compound	space group	method	phonon-limited resistivity at 300 K [μΩ cm]
HfWGe₂Si₂	P4mm, #99	DFT-r2SCAN	20.1
tetragonal MgScHf$_2$N	P4/mmm	DFT-r2SCAN	24.9
tetragonal Ca$_2$Ir$_2$GaSi	P4mm	DFT-r2SCAN	34.5
hexagonal Hf$_4$SnC$_2$As	P$\bar{6}$m2	DFT-PBEsol	17.5
hexagonal ZrVB$_4$	P6/mmm	DFT-PBEsol	8.3
orthorhombic Ta$_2$NbIr	Ama2	DFT-r2SCAN	20.5
tetragonal RhIr$_2$	I4/mmm	DFT-PBEsol	5.1
tetragonal WNi$_3$Cu$_2$	P4/mmm	DFT-PBEsol	13.4
L12 PtPd3	Pm-3m	DFT-PBEsol	9.1
orthorhombic AgAl$_7$	Pmmm	DFT-r2SCAN	4.9
hexagonal La$_3$AgAl$_3$Ge$_2$	P$\bar{6}$2m	DFT-r2SCAN	165.1
tetragonal CaRuPtSi$_2$	I$\bar{4}$m2	DFT-r2SCAN	12.2